Computed values

InAu$_4$Sc$_5$ in No. 123; r²SCAN; formation energy per atom: -0.81 eV atom⁻¹
Al$_6$Ga$_4$PdAgLi$_6$ in No. 189; optB88-vdW (remark: doubtful: it includes the strain energy of another functional's geometry); formation energy per atom: -0.34 eV atom⁻¹
CoIr$_5$NiRu$_5$ in No. 44; PBEsol; formation energy per atom: 0.03 eV atom⁻¹
Zn$_7$Mg$_5$Ge$_6$O$_{24}$ in No. 1; PBEsol; formation energy per atom: -1.91 eV atom⁻¹
Pt4Mg8YCaSr2 in Cm; r²SCAN; formation energy per atom: -0.67 eV atom⁻¹
Fe$_6$GeGa in No. 187; MS-PBEl (remark: doubtful: it includes the strain energy of another functional's geometry); formation energy per atom: -0.16 eV atom⁻¹
Pt$_2$Ta$_5$Ti in No. 115; HSE06; formation energy per atom: -0.58 eV atom⁻¹
Pd$_2$Co$_4$Fe$_2$Mn in No. 156; PBEsol; formation energy per atom: 0.12 eV atom⁻¹
In$_3$GaMg$_2$O$_8$ in No. 160; BEEF-vdW (remark: doubtful: it includes the strain energy of another functional's geometry); formation energy per atom: -1.95 eV atom⁻¹
HgRh$_2$Pd$_2$La in No. 44; PBEsol; formation energy per atom: -0.42 eV atom⁻¹
Hf3Ti2C5 in Immm; optB88-vdW (remark: doubtful: it includes the strain energy of another functional's geometry); formation energy per atom: -1.07 eV atom⁻¹
Ba5SrLa2In8 in I4/mmm; SevenNet-0 (machine-learned potential); formation energy per atom: -0.47 eV atom⁻¹
IrP2 in P21/c; HSE06 (remark: doubtful: it includes the strain energy of another functional's geometry); formation energy per atom: -0.92 eV atom⁻¹
ZrSc$_2$O in No. 65; HSE06 (remark: doubtful: it includes the strain energy of another functional's geometry); formation energy per atom: -1.52 eV atom⁻¹
Rb$_2$CsI$_3$Br$_6$ in No. 12; HSE06; formation energy per atom: -1.08 eV atom⁻¹
ZnIr$_2$Sc$_3$ in No. 123; r2SCAN+SOC (remark: doubtful: it includes the strain energy of another functional's geometry); formation energy per atom: -0.91 eV atom⁻¹